DFT results

r2SCAN+rVV10 on rev-vdW-DF2 geometries run on bare rutile SnO2(110), ordered monolayer of the phosphonic acid C12H11O3P (R-PO(OH)2 → RPO3H* + H*, R = biphenyl-4-yl, H* on a surface anion), 3.11 molecules per nm², 2 per cell (remark: not checked against measurements; sensitive to the slab's thickness; a proton has passed between the heads, so the equation gives their average form) finished: per-molecule reaction energy ΔE_r (from the uncoated surface and gaseous reactant, ΔE_r < 0 favorable) = -4.30 eV